Computed values

With r²SCAN on PBEsol geometries, we obtain for random substitution of iridium by gallium in Ir (iridium) (Fm-3m) (2.9 defects per 100 lattice sites) an approximate Ir share of the projected DOS at the Fermi level of 100 % and an approximate Ga share of the projected DOS at the Fermi level of 0.0 %.